{"compound": "amorphous InGaZnO₄ cooled from the melt at 270 K/ps", "system": "In atom (neighbours O at 2.09, 2.15, 2.18, 2.36, 2.36 and 2.41 Å; nearest metal Zn at 2.93 Å; 5.06 Å from the defect) at an O vacancy holding one H (charge 0; as H on metal; the missing O was bonded to 1 In, 1 Ga and 2 Zn; nearest metals Ga at 1.8 Å, Zn at 2.1 Å, In at 2.4 Å, Zn at 2.6 Å and Ga at 2.6 Å)", "method": "DFT (r2SCAN)", "remark": "not checked against measurements; a learned potential made the glass; this method's Ga and In couplings were 30 to 70% too small in two measured radicals; the isotropic part lacks core polarization; this form is never the stable one in HSE06", "isotropic hyperfine parameter a for In-115 [MHz]": 48.3, "¹¹⁵In A-tensor principal value (smallest by absolute value) [MHz]": 47.1, "¹¹⁵In HFCC (intermediate-magnitude principal component) [MHz]": 47.2, "principal hyperfine parameter Aii of ¹¹⁵In (largest in magnitude) [MHz]": 50.5}